First-principles data

At the DFT (r2SCAN) level, Se substituting for Te in Ni5InTe [P4/mmm] (1 in 4) shows a DOS near EF (about ±0.4 eV) of 0.591 states/eV per atom.

At the DFT (LDA) level, the (11-20) surface plane of GaPtTi [P6_3/mmc, #194] (8.7-Å-thick slab) (remark: doubtful: it includes the strain energy of another functional's geometry) shows a surface formation energy of 2.17 J/m^2.

According to WC, a Cl-on-Te substitution (Cl_Te) (site 1 of 3) in Sr6SeTe5 [C2/m, #12] (sublattice concentration 1/15) (remark: doubtful: it includes the strain energy of another functional's geometry) has a substitution energy of -0.32 eV.

According to hybrid DFT (HSE06), a neutral native Mg interstitial (Mg_i) in Cd3Mg2S4Te [R3m, #160] (40-atom host supercell, chemical potentials taken from the elemental phases) has an energy of formation of 2.54 eV.